Formula	Symmetry	System	Theory	Lattice thermal conductivity in its best direction at 300 K by the Boltzmann equation in HSE06 [W/(m K)]	Mean lattice thermal conductivity with one isotope of each element at 300 K by the Boltzmann equation in HSE06 [W/(m K)]	Share of the heat-carrying phonons' scattering that is by four-phonon collisions at 300 K by the Boltzmann equation in HSE06 [%]	Free path beyond which half of the heat is carried at 300 K by the Boltzmann equation in HSE06 [nm]	Lattice thermal conductivity along a at 300 K by the Boltzmann equation in HSE06 [W/(m K)]	Lattice thermal conductivity along b at 300 K by the Boltzmann equation in HSE06 [W/(m K)]
LaZnSnH	P3m1	temperature: 300	hybrid DFT (HSE06)	6.72	6.11	11.2	28.2	6.72	6.72
monoclinic CaScB₃O₇	P2₁	temperature: 300	hybrid DFT (HSE06)	11.94	11.45	4.4	66.3	11.87	11.47